Calculated properties

| formula | symmetry | system | method | result |
|---|---|---|---|---|
| Pd4MgSr2Si3 | P-4m2 | substitutional lead impurity at the silicon site (Pb_Si) (4-fold site), 1 out of 12 | DFT (r2SCAN) | energy of substitution 0.11 eV |
| Ga2IrRuLa(100) slab | I-4m2 | film thickness 4.4 Å | vdW-DF-cx | vacuum work function 3.74 eV |
| Sn3TaTe6Se2 | Pm | - | r2SCAN+rVV10 | V/N 31.0 Å3/atom |
| Pd5Fe3(110) slab | P4/mmm | film thickness 3.8 Å | DFT (PBEsol) | surface energy σ 2.08 J/m^2 |